Simulation summary

[DFT (LDA)] Mg2Ni3B [R-3m], neutral Mg-on-Ni antisite, 24-atom cell: D(E) averaged from about 0.4 eV below to about 0.4 eV above EF = 0.442 states/eV per atom
[DFT-r2SCAN] Ba2YCu4O8 [Cmmm], Li substituting for Cu (site 1 of 2), 25% Li: lattice parameter a = 3.849 angstrom, unit-cell edge length b = 26.78 angstrom, length of lattice vector c = 3.835 angstrom, average distance from the dopant site to its 4 nearest neighbors = 1.955 angstrom, atomic volume change ΔΩ/Ω0 = -1.699 %
[TM] MnCaSb₂ [P4/nmm, No. 129], (101) facet, t_film = 4.0 Å (remark: not the ground state; doubtful): WF = 4.09 eV
[DFT-PBEsol] Rh₃W [P6₃/mmc, No. 194], zinc atom occupying a rhodium lattice site, on 1 of 18 sublattice sites: energy of substitution = 0.61 eV
[DFT-r2SCAN] Na3FeSiCO7 [P21/m] (remark: not the ground state): polycrystalline shear modulus in the Voigt-Reuss-Hill approximation = 24.70 GPa, VRH-averaged elastic modulus E = 66.95 GPa, largest atomic spin magnetic moment = 4.009 Bohr magnetons, Poisson's ratio (Hill) = 0.355, aggregate compressional wave velocity VP = 5.982 km/s, polycrystalline transverse sound velocity = 2.834 km/s
[MS-B86bl] Sn₂Au₃Sb, (110)-oriented slab, thickness: approx. 13 Å, indexing: ordered cell (remark: doubtful): D(E) averaged from about 0.2 eV below to about 0.2 eV above EF = 0.415 states/eV per atom
[PET-OMat-S (machine-learned potential)] Al₂₈In₇As₁₂S₂Sb₂₁ [P1, No. 1], pair arrangement: intermediate: E(pair) − E(isolated defects) = 0.093 eV
[DFT-PBEsol] ordered Zr₀.₆Ti₀.₄N [Immm, No. 71], (010) facet, t_film = 4.4 Å: WF = 2.73 eV